Calculated properties

InGaZnO4 in a low-density amorphous state at 5.53 g/cm³, In atom (neighbours O at 2.17, 2.17, 2.20, 2.22, 2.29 and 2.31 Å; nearest metal Zn at 3.04 Å; 4.66 Å from the defect) at an O vacancy (charge +1; the missing O was bonded to 1 Ga and 2 Zn; nearest metals Ga at 1.6 Å, Zn at 1.9 Å, Ga at 3.0 Å, Zn at 3.2 Å and Ga at 3.7 Å) by r2SCAN (remark: a learned potential made the glass; this form is never the stable one in HSE06) -> spin-up minus spin-down s-electron count in the atomic PAW sphere 0.001 electrons, spin-up minus spin-down p occupancy of the atom's PAW sphere 0.000 electrons, d-projected spin population within the atomic PAW sphere 0.000 electrons